Relaxed structures from a DFT study of interstitial Be at the 90° Shockley partial in Si (Fd-3m)

They can include metastable forms and reference structures, such as a clean host or a free molecule. Learned potentials proposed many of the starting structures, and made any amorphous part.

The defect in the dipole's cell (BeSi576, charge +2), relaxed in r2SCAN:
577
Lattice="18.8602 -18.9094 0.0129 21.0645 18.9094 -0.0214 0 0 15.3992" pbc="T T T"
Si 19.646 -16.15 0.021
Si 21.833 -15.346 0.02
Si 15.073 -12.993 0.021
Si 21.74 -12.989 0.014
Si 17.299 -12.203 0.018
Si 23.925 -12.161 0.012
Si 10.548 -9.842 0.019
Si 17.262 -9.835 0.014
Si 23.899 -9.819 0.009
Si 19.49 -9.052 0.012
Si 19.519 -6.691 0.012
Si 26.125 -6.7 0.001
Si 8.259 -5.88 0.011
Si 15.073 -5.892 0.006
Si 21.748 -5.903 0.008
Si 28.339 -5.937 0.024
Si 34.838 -3.67 0.028
Si 28.379 -3.591 0.032
Si 15.17 -3.526 0.005
Si 21.851 -3.544 0.008
Si 3.684 -2.758 0.02
Si 17.444 -2.755 0.005
Si 24.087 -2.755 0.001
Si 17.739 -0.406 0.013
Si 1.089 0.397 0.031
Si 19.978 0.398 -0.005
Si 20.256 2.747 0.007
Si 34.006 2.736 0.037
Si 7.339 2.79 0.002
Si 13.743 2.894 0.017
Si 22.505 3.545 0.007
Si 36.243 3.547 -0.008
Si 15.952 3.603 0.007
Si 29.353 5.84 0.017
Si 16.015 5.938 0.01
Si 22.614 5.903 0.004
Si 18.225 6.706 0.004
Si 24.857 6.681 0.008
Si 31.596 6.666 0.018
Si 24.891 9.047 0.004
Si 11.642 9.057 -0.008
Si 18.25 9.052 0.006
Si 13.848 9.815 0.026
Si 20.457 9.844 -0.001
Si 27.125 9.832 0.015
Si 20.427 12.199 -0.002
Si 27.104 12.207 0.002
Si 16.027 12.906 -0.002
Si 22.634 12.992 -0.005
Si 22.543 15.35 -0.006
Si 18.122 16.122 -0.013
Si 3.354 -0.399 0.082
Si 7.63 0.428 0.072
Si 29.303 3.441 0.064
Si 13.825 12.148 0.062
Si 30.593 -2.857 0.159
Si 13.349 0.612 0.263
Si 31.138 -0.613 0.667
Si 11.136 0.616 1.255
Si 33.327 -0.6 1.665
Si 11.721 -3.42 1.806
Si 10.577 2.866 1.76
Si 16.321 -16.148 1.947
Si 18.525 -15.342 1.941
Si 18.426 -12.986 1.941
Si 25.024 -12.959 1.923
Si 13.899 -12.25 1.943
Si 20.634 -12.196 1.937
Si 13.895 -9.856 1.931
Si 20.598 -9.841 1.934
Si 27.186 -9.82 1.907
Si 16.135 -9.059 1.94
Si 29.405 -9.099 1.927
Si 9.428 -9.033 1.948
Si 22.807 -9.043 1.935
Si 29.399 -6.778 1.934
Si 16.168 -6.683 1.941
Si 22.833 -6.693 1.933
Si 9.436 -6.629 1.931
Si 18.416 -5.906 1.938
Si 25.049 -5.912 1.927
Si 11.688 -5.819 1.871
Si 25.136 -3.56 1.928
Si 4.837 -3.534 1.95
Si 18.519 -3.543 1.94
Si 33.747 -2.894 1.935
Si 20.77 -2.752 1.93
Si 14.059 -2.699 1.909
Si 21.045 -0.401 1.913
Si 27.602 -0.434 1.886
Si 23.317 0.39 1.865
Si 37.707 0.403 1.917
Si 23.614 2.739 1.919
Si 4.076 2.761 1.935
Si 16.965 2.755 1.937
Si 19.191 3.545 1.934
Si 25.905 3.494 1.92
Si 6.227 3.609 1.905
Si 12.711 3.728 1.922
Si 32.723 5.808 1.923
Si 19.296 5.9 1.93
Si 25.983 5.87 1.921
Si 12.734 6.034 1.931
Si 14.949 6.734 1.936
Si 21.519 6.697 1.929
Si 8.343 6.767 1.862
Si 28.265 9.034 1.937
Si 14.954 9.061 1.947
Si 21.556 9.056 1.928
Si 17.155 9.835 1.933
Si 23.78 9.846 1.927
Si 17.125 12.176 1.939
Si 23.758 12.21 1.925
Si 19.313 12.983 1.923
Si 25.98 13.009 1.927
Si 19.221 15.335 1.92
Si 21.403 16.141 1.916
Si 21.082 18.499 1.921
Si 31.592 -6.013 2.021
Si 27.353 -2.791 1.96
Si 7.059 -2.705 1.957
Si 14.53 -0.372 2.01
Si 4.481 0.415 2.002
Si 16.748 0.401 1.962
Si 30.357 2.641 2.037
Si 32.691 3.386 1.954
Si 28.244 6.633 1.963
Si 31.572 -3.686 2.093
Si 6.793 -0.339 2.108
Si 29.796 0.337 2.324
Si 11.234 -0.341 3.462
Si 34.263 0.343 3.682
Si 9.467 3.683 3.695
Si 26.089 -9.072 3.839
Si 12.777 -9.028 3.848
Si 12.794 -6.628 3.825
Si 24.074 -2.761 3.849
Si 10.66 -2.647 3.754
Si 24.291 -0.407 3.825
Si 36.569 -0.423 3.786
Si 1.099 0.405 3.845
Si 26.508 0.369 3.779
Si 33.988 2.705 3.834
Si 13.684 2.782 3.828
Si 22.52 3.54 3.846
Si 36.209 3.539 3.837
Si 22.627 5.904 3.848
Si 9.449 6.007 3.764
Si 24.872 6.685 3.845
Si 24.91 9.061 3.846
Si 20.416 12.192 3.85
Si 27.148 12.254 3.847
Si 22.622 12.984 3.847
Si 22.523 15.34 3.842
Si 18.112 16.142 3.84
Si 19.643 -16.147 3.869
Si 21.83 -15.341 3.869
Si 15.068 -13.005 3.861
Si 21.735 -12.992 3.863
Si 17.291 -12.209 3.862
Si 23.927 -12.195 3.858
Si 10.549 -9.867 3.863
Si 23.889 -9.852 3.856
Si 17.264 -9.845 3.86
Si 19.49 -9.059 3.858
Si 19.521 -6.699 3.857
Si 26.091 -6.745 3.85
Si 28.306 -6.045 3.855
Si 15.056 -5.868 3.864
Si 21.746 -5.905 3.856
Si 8.323 -5.801 3.866
Si 28.328 -3.739 3.864
Si 21.847 -3.551 3.852
Si 34.821 -3.612 3.885
Si 15.129 -3.491 3.87
Si 8.312 -3.386 3.855
Si 3.657 -2.766 3.864
Si 17.423 -2.743 3.867
Si 3.333 -0.406 3.868
Si 17.724 -0.393 3.922
Si 13.431 0.425 3.902
Si 19.996 0.395 3.873
Si 20.27 2.747 3.855
Si 26.974 2.697 3.878
Si 7.293 2.893 3.857
Si 15.901 3.552 3.858
Si 29.351 5.825 3.915
Si 15.992 5.903 3.86
Si 31.603 6.636 3.858
Si 18.207 6.684 3.854
Si 11.642 6.771 3.852
Si 18.239 9.033 3.854
Si 11.637 9.09 3.859
Si 13.855 9.813 3.877
Si 20.445 9.836 3.852
Si 27.148 9.862 3.855
Si 13.841 12.136 3.91
Si 16.018 12.953 3.862
Si 30.46 -2.874 4.027
Si 29.307 3.427 3.986
Si 7.703 0.603 4.124
Si 29.903 -0.625 4.529
Si 9.907 0.607 5.123
Si 27.69 -0.618 5.522
Si 10.444 2.851 5.628
Si 11.712 -3.432 5.739
Si 33.407 -0.434 5.712
Si 37.698 0.397 5.704
Si 8.356 6.746 5.714
Si 21.103 18.508 5.742
Si 16.299 -16.155 5.787
Si 18.506 -15.354 5.793
Si 18.414 -12.995 5.79
Si 25.022 -12.945 5.796
Si 13.941 -12.201 5.784
Si 20.624 -12.206 5.789
Si 20.588 -9.851 5.786
Si 13.917 -9.825 5.771
Si 27.193 -9.831 5.76
Si 22.796 -9.06 5.78
Si 29.398 -9.069 5.794
Si 9.429 -9.047 5.79
Si 16.153 -9.044 5.782
Si 16.182 -6.678 5.778
Si 22.816 -6.715 5.782
Si 29.395 -6.748 5.802
Si 9.436 -6.645 5.786
Si 31.599 -6.007 5.843
Si 18.427 -5.904 5.781
Si 25.027 -5.946 5.775
Si 11.682 -5.83 5.763
Si 4.82 -3.551 5.78
Si 25.086 -3.611 5.778
Si 18.533 -3.546 5.78
Si 27.296 -2.9 5.768
Si 20.783 -2.751 5.779
Si 33.701 -2.796 5.784
Si 7.028 -2.707 5.771
Si 14.02 -2.695 5.818
Si 21.064 -0.402 5.791
Si 4.314 0.408 5.821
Si 16.591 0.406 5.846
Si 23.302 0.403 5.773
Si 16.954 2.748 5.785
Si 4.075 2.772 5.783
Si 23.595 2.752 5.781
Si 19.188 3.536 5.777
Si 25.866 3.53 5.781
Si 32.848 3.514 5.791
Si 6.233 3.629 5.8
Si 12.657 3.583 5.754
Si 12.702 5.927 5.762
Si 19.296 5.894 5.777
Si 25.969 5.895 5.78
Si 32.786 5.886 5.775
Si 14.914 6.693 5.784
Si 21.522 6.687 5.774
Si 28.223 6.669 5.808
Si 14.936 9.033 5.798
Si 21.556 9.047 5.773
Si 28.258 9.053 5.786
Si 17.142 9.815 5.777
Si 23.78 9.834 5.772
Si 17.121 12.158 5.773
Si 23.753 12.199 5.768
Si 19.306 12.984 5.771
Si 25.972 12.994 5.769
Si 19.221 15.341 5.766
Si 21.406 16.146 5.766
Si 31.579 -3.685 5.895
Si 6.524 -0.373 5.883
Si 14.267 -0.334 5.947
Si 30.628 2.681 5.886
Si 31.226 0.375 6.164
Si 9.814 -0.373 7.308
Si 26.774 0.332 7.537
Si 10.41 -2.68 7.595
Si 24.451 -0.412 7.64
Si 34.521 0.376 7.599
Si 9.463 3.675 7.587
Si 9.441 5.997 7.641
Si 19.637 -16.15 7.718
Si 21.827 -15.347 7.72
Si 15.075 -12.99 7.712
Si 21.739 -12.99 7.713
Si 17.296 -12.197 7.716
Si 23.924 -12.162 7.712
Si 10.552 -9.861 7.718
Si 17.264 -9.832 7.712
Si 23.898 -9.82 7.708
Si 12.786 -9.048 7.697
Si 19.49 -9.05 7.711
Si 26.106 -9.041 7.685
Si 12.816 -6.663 7.675
Si 19.52 -6.69 7.711
Si 26.125 -6.702 7.7
Si 8.26 -5.881 7.708
Si 15.072 -5.894 7.705
Si 21.749 -5.902 7.708
Si 28.338 -5.937 7.721
Si 28.379 -3.593 7.729
Si 34.811 -3.632 7.682
Si 8.187 -3.507 7.697
Si 15.17 -3.528 7.704
Si 21.852 -3.543 7.709
Si 3.682 -2.757 7.719
Si 17.444 -2.755 7.705
Si 24.088 -2.754 7.7
Si 17.741 -0.406 7.714
Si 36.725 -0.416 7.659
Si 1.079 0.397 7.729
Si 19.981 0.397 7.697
Si 20.258 2.746 7.706
Si 27.016 2.692 7.665
Si 34.019 2.707 7.717
Si 7.338 2.79 7.7
Si 13.743 2.894 7.716
Si 29.319 3.439 7.734
Si 22.506 3.544 7.705
Si 15.952 3.603 7.706
Si 36.224 3.557 7.704
Si 29.358 5.834 7.719
Si 16.015 5.938 7.708
Si 22.615 5.902 7.704
Si 31.606 6.644 7.697
Si 11.645 6.737 7.683
Si 18.225 6.706 7.701
Si 24.858 6.68 7.706
Si 24.892 9.046 7.702
Si 11.642 9.06 7.69
Si 18.25 9.052 7.701
Si 13.848 9.82 7.724
Si 20.456 9.847 7.698
Si 27.126 9.831 7.712
Si 20.425 12.202 7.694
Si 27.104 12.207 7.7
Si 16.018 12.939 7.689
Si 22.633 12.994 7.694
Si 22.54 15.352 7.691
Si 18.108 16.131 7.688
Si 3.347 -0.399 7.781
Si 7.629 0.428 7.77
Si 13.827 12.153 7.755
Si 30.592 -2.863 7.853
Si 13.349 0.612 7.962
Si 31.12 -0.616 8.341
Si 11.135 0.616 8.953
Si 33.318 -0.607 9.342
Si 11.721 -3.42 9.505
Si 10.577 2.866 9.459
Si 16.322 -16.147 9.638
Si 18.525 -15.342 9.647
Si 18.427 -12.986 9.636
Si 25.024 -12.959 9.622
Si 13.9 -12.249 9.634
Si 20.634 -12.196 9.636
Si 13.895 -9.855 9.629
Si 20.599 -9.84 9.632
Si 27.186 -9.821 9.606
Si 16.136 -9.059 9.638
Si 29.404 -9.099 9.626
Si 9.428 -9.032 9.637
Si 22.807 -9.042 9.634
Si 29.399 -6.779 9.632
Si 16.168 -6.682 9.641
Si 22.834 -6.692 9.632
Si 9.436 -6.629 9.628
Si 18.416 -5.906 9.637
Si 25.05 -5.911 9.625
Si 11.688 -5.819 9.568
Si 25.138 -3.56 9.628
Si 4.837 -3.534 9.647
Si 18.519 -3.542 9.64
Si 33.744 -2.897 9.625
Si 20.771 -2.752 9.631
Si 14.059 -2.699 9.607
Si 21.05 -0.401 9.616
Si 27.605 -0.433 9.583
Si 23.324 0.389 9.567
Si 37.706 0.403 9.609
Si 23.615 2.739 9.618
Si 4.076 2.76 9.633
Si 16.965 2.755 9.636
Si 32.697 3.382 9.622
Si 19.191 3.545 9.633
Si 25.905 3.493 9.611
Si 6.227 3.608 9.604
Si 12.711 3.728 9.62
Si 32.725 5.806 9.621
Si 19.296 5.9 9.628
Si 25.983 5.87 9.621
Si 12.734 6.034 9.63
Si 14.949 6.734 9.634
Si 21.519 6.697 9.627
Si 8.342 6.766 9.562
Si 28.265 9.036 9.636
Si 14.953 9.061 9.643
Si 21.556 9.056 9.625
Si 17.154 9.836 9.626
Si 23.78 9.846 9.624
Si 17.125 12.177 9.617
Si 23.758 12.21 9.622
Si 19.313 12.983 9.621
Si 25.98 13.009 9.625
Si 19.219 15.334 9.608
Si 21.403 16.141 9.615
Si 21.081 18.498 9.628
Si 31.593 -6.02 9.717
Si 27.355 -2.789 9.656
Si 7.059 -2.705 9.655
Si 14.53 -0.371 9.709
Si 4.482 0.415 9.698
Si 16.748 0.402 9.661
Si 30.359 2.644 9.721
Si 28.243 6.637 9.653
Si 31.575 -3.695 9.783
Si 6.794 -0.339 9.806
Si 29.803 0.341 10.004
Si 11.234 -0.34 11.161
Si 34.254 0.294 11.386
Si 9.467 3.682 11.394
Si 26.091 -9.069 11.539
Si 12.779 -9.021 11.544
Si 26.094 -6.74 11.55
Si 12.794 -6.622 11.524
Si 34.845 -3.647 11.542
Si 24.076 -2.761 11.548
Si 10.66 -2.647 11.453
Si 24.3 -0.408 11.529
Si 36.588 -0.427 11.495
Si 1.111 0.406 11.541
Si 26.523 0.367 11.483
Si 33.991 2.727 11.523
Si 13.684 2.782 11.527
Si 22.519 3.541 11.544
Si 36.232 3.538 11.549
Si 22.625 5.904 11.547
Si 9.449 6.006 11.463
Si 24.871 6.686 11.542
Si 31.594 6.658 11.533
Si 18.239 9.034 11.549
Si 24.909 9.061 11.544
Si 20.418 12.189 11.545
Si 27.147 12.255 11.546
Si 22.624 12.982 11.545
Si 22.525 15.338 11.538
Si 18.124 16.134 11.54
Si 19.653 -16.146 11.567
Si 21.837 -15.339 11.569
Si 15.069 -13.003 11.552
Si 21.737 -12.99 11.562
Si 17.297 -12.211 11.56
Si 23.929 -12.192 11.557
Si 10.547 -9.848 11.56
Si 17.264 -9.845 11.558
Si 23.891 -9.849 11.555
Si 19.491 -9.059 11.557
Si 19.522 -6.699 11.557
Si 28.311 -6.039 11.553
Si 15.057 -5.865 11.563
Si 21.747 -5.905 11.556
Si 8.322 -5.799 11.563
Si 28.332 -3.729 11.563
Si 21.848 -3.55 11.552
Si 15.129 -3.489 11.569
Si 8.312 -3.385 11.553
Si 3.659 -2.767 11.563
Si 17.423 -2.741 11.566
Si 3.341 -0.407 11.568
Si 17.724 -0.392 11.621
Si 13.431 0.425 11.601
Si 19.996 0.396 11.572
Si 20.269 2.748 11.554
Si 26.964 2.698 11.576
Si 7.294 2.892 11.556
Si 15.901 3.552 11.557
Si 29.346 5.838 11.614
Si 15.992 5.904 11.559
Si 18.207 6.684 11.552
Si 11.642 6.768 11.551
Si 11.636 9.087 11.557
Si 13.855 9.806 11.576
Si 20.446 9.834 11.55
Si 27.147 9.864 11.553
Si 13.839 12.128 11.605
Si 16.025 12.922 11.554
Si 30.473 -2.871 11.716
Si 29.29 3.438 11.653
Si 7.704 0.603 11.823
Si 29.934 -0.611 12.207
Si 9.907 0.607 12.823
Si 27.716 -0.606 13.236
Si 10.444 2.851 13.327
Si 11.711 -3.43 13.439
Si 33.407 -0.654 13.391
Si 37.724 0.396 13.398
Si 8.356 6.744 13.414
Si 21.124 18.504 13.44
Si 16.321 -16.16 13.486
Si 18.525 -15.35 13.493
Si 18.418 -12.993 13.49
Si 25.022 -12.946 13.496
Si 13.978 -12.175 13.483
Si 20.628 -12.204 13.488
Si 13.924 -9.803 13.47
Si 20.59 -9.849 13.486
Si 27.19 -9.833 13.459
Si 22.799 -9.057 13.48
Si 29.397 -9.077 13.494
Si 9.425 -9.038 13.489
Si 16.161 -9.036 13.481
Si 29.387 -6.756 13.502
Si 16.185 -6.671 13.478
Si 22.819 -6.711 13.482
Si 9.434 -6.638 13.485
Si 31.595 -6.033 13.543
Si 18.43 -5.901 13.481
Si 25.031 -5.94 13.475
Si 11.682 -5.827 13.463
Si 4.821 -3.551 13.479
Si 25.092 -3.604 13.477
Si 18.534 -3.544 13.479
Si 33.724 -2.985 13.489
Si 27.305 -2.89 13.469
Si 20.784 -2.75 13.479
Si 7.029 -2.708 13.47
Si 14.019 -2.693 13.518
Si 21.063 -0.401 13.49
Si 4.319 0.408 13.521
Si 16.59 0.407 13.545
Si 23.302 0.403 13.472
Be 33.396 1.492 13.501
Si 16.953 2.749 13.484
Si 4.08 2.772 13.482
Si 23.591 2.753 13.48
Si 19.188 3.538 13.476
Si 25.862 3.532 13.48
Si 6.236 3.629 13.5
Si 12.657 3.582 13.454
Si 32.78 3.652 13.494
Si 12.702 5.926 13.462
Si 19.294 5.896 13.476
Si 25.964 5.897 13.479
Si 32.799 6.013 13.472
Si 14.915 6.691 13.484
Si 21.521 6.687 13.473
Si 28.217 6.673 13.508
Si 14.937 9.03 13.499
Si 21.556 9.047 13.473
Si 28.255 9.058 13.486
Si 17.146 9.806 13.476
Si 23.78 9.834 13.472
Si 17.129 12.147 13.472
Si 23.753 12.198 13.468
Si 19.313 12.976 13.471
Si 25.973 12.994 13.469
Si 19.23 15.332 13.465
Si 21.414 16.141 13.465
Si 31.542 -3.712 13.598
Si 6.528 -0.374 13.583
Si 14.266 -0.333 13.647
Si 30.592 2.727 13.575
Si 31.236 0.396 13.889
Si 9.814 -0.372 15.009
Si 26.771 0.332 15.243
Si 10.41 -2.68 15.296
Si 24.447 -0.413 15.339
Si 36.756 -0.42 15.345
Si 34.532 0.328 15.279
Si 9.464 3.674 15.287
Si 9.44 5.997 15.341
Si 12.788 -9.043 15.4
Si 26.107 -9.04 15.385
Si 12.816 -6.658 15.375
Si 8.186 -3.507 15.398
Si 27.002 2.692 15.367
Si 11.645 6.735 15.383
